r²SCAN predicts that Sc at the Σ5 (310)[001] symmetric tilt grain boundary in bcc Mo (1.27 solute atoms per nm²) (remark: this method missed its lab check) has a segregation energy from its most stable site in bulk Mo (negative if bound) (most stable site) of -0.34 eV.
PBEsol gives Al diffusion along the coincidence interface of Mo(110) with Ti-terminated TiN(111) (matched at 14:13 surface cells, rotated by 0.8°, TiN strained by 0.2% and -2.7%) (remark: the same calculation in r2SCAN missed its lab check; an idealized interface) a segregation energy from its most stable site in bulk Mo (negative if bound) of -0.10 eV.
PBEsol gives F diffusion along the coincidence interface of Mo(110) with Si-terminated 3C-SiC(111) (matched at 6:5 surface cells, rotated by 19.5°, SiC strained by 2.3% and 0.2%) (remark: the same calculation in r2SCAN missed its lab check; an idealized interface) a segregation energy from its most stable site in bulk Mo (negative if bound) of -2.37 eV.